Computed values

r2SCAN predicts that BaCd2AuZn [I4mm, No. 107] has a phonon-induced electrical resistivity parallel to the basal plane at 300 K of 27.42 μΩ cm, a ρ_c (phonon-limited, 300 K) of 34.73 μΩ cm, an e-ph coupling constant of 0.696 and a mean free path of electrons at 300 K of 5.116 nm.
PBEsol predicts that Hf2C [R-3m, No. 166] has a phonon-induced electrical resistivity parallel to the basal plane at 300 K of 20.76 μΩ cm, a ρ_c (phonon-limited, 300 K) of 32.30 μΩ cm, an e-ph coupling constant of 0.350 and a mean free path of electrons at 300 K of 6.455 nm.
r2SCAN gives Ti5VAu2 [P-4m2, No. 115] a phonon-induced electrical resistivity parallel to the basal plane at 300 K of 33.25 μΩ cm, a ρ_c (phonon-limited, 300 K) of 54.01 μΩ cm, an e-ph coupling constant of 0.315 and a mean free path of electrons at 300 K of 4.670 nm.
PBEsol gives Ti2NbB2 [P4/mbm, No. 127] (lattice parameters set to Ti2VB2 values) a phonon-induced electrical resistivity parallel to the basal plane at 300 K of 37.60 μΩ cm, a ρ_c (phonon-limited, 300 K) of 15.84 μΩ cm, an e-ph coupling constant of 0.581 and a mean free path of electrons at 300 K of 3.780 nm.
r2SCAN predicts that SrCaSi4 [P-3m1, No. 164] has a phonon-induced electrical resistivity parallel to the basal plane at 300 K of 21.08 μΩ cm, a ρ_c (phonon-limited, 300 K) of 34.70 μΩ cm, an e-ph coupling constant of 0.200 and a mean free path of electrons at 300 K of 18.16 nm.
PBEsol gives AuIn2Sn2Sb [R-3m, No. 166] a phonon-induced electrical resistivity parallel to the basal plane at 300 K of 18.54 μΩ cm, a ρ_c (phonon-limited, 300 K) of 25.46 μΩ cm, an e-ph coupling constant of 1.011 and a mean free path of electrons at 300 K of 5.359 nm.
r2SCAN predicts that TiAlC2 [P-6m2, No. 187] has a phonon-induced electrical resistivity parallel to the basal plane at 300 K of 84.73 μΩ cm, a ρ_c (phonon-limited, 300 K) of 25.17 μΩ cm, an e-ph coupling constant of 1.055 and a mean free path of electrons at 300 K of 2.100 nm.
r2SCAN gives LaIr2Al2 [I4/mmm, No. 139] a phonon-induced electrical resistivity parallel to the basal plane at 300 K of 31.64 μΩ cm, a ρ_c (phonon-limited, 300 K) of 12.31 μΩ cm, an e-ph coupling constant of 0.318 and a mean free path of electrons at 300 K of 7.636 nm.